Simulation summary

Crystal; Space group; Method; Result
C₁₈H₁₃BrN₂O; P1̄; r2SCAN+rVV10; "Bader partial charge averaged over C sites 0.13 e; Bader partial charge averaged over H sites 0.12 e; Bader partial charge averaged over O sites -1.16 e; Bader partial charge averaged over N sites -1.32 e; Bader partial charge averaged over Br sites -0.10 e"
LaNi₂; I4₁/amd; r2SCAN; "Bader partial charge averaged over La sites 1.43 e; Bader partial charge averaged over Ni sites -0.71 e"
Y₂Ni₂Zn₁₅; R3̄m; r2SCAN; "Bader partial charge averaged over Y sites 1.65 e; Bader partial charge averaged over Ni sites -0.34 e; Bader partial charge averaged over Zn sites -0.18 e"
C₁₈H₁₇N₃S₂; P2₁; r2SCAN+rVV10; "Bader partial charge averaged over C sites 0.07 e; Bader partial charge averaged over H sites 0.09 e; Bader partial charge averaged over N sites -1.01 e; Bader partial charge averaged over S sites 0.10 e"
Bi₆CdS₈I₄; P1̄; r2SCAN+rVV10; "Bader partial charge averaged over Bi sites 1.31 e; Bader partial charge averaged over Cd sites 1.03 e; Bader partial charge averaged over S sites -0.87 e; Bader partial charge averaged over I sites -0.48 e"
Ba2Pt2Ga; C2/c; r2SCAN; "Bader partial charge averaged over Ba sites 1.20 e; Bader partial charge averaged over Pt sites -1.20 e; Bader partial charge averaged over Ga sites 0.00 e"
Hf₃IrGa₃; Cmcm; r2SCAN; "Bader partial charge averaged over Hf sites 1.46 e; Bader partial charge averaged over Ir sites -1.76 e; Bader partial charge averaged over Ga sites -0.88 e"
ScIn₂Sn; P4/mmm; r2SCAN; "Bader partial charge averaged over Sc sites 1.41 e; Bader partial charge averaged over In sites -0.34 e; Bader partial charge averaged over Sn sites -0.73 e"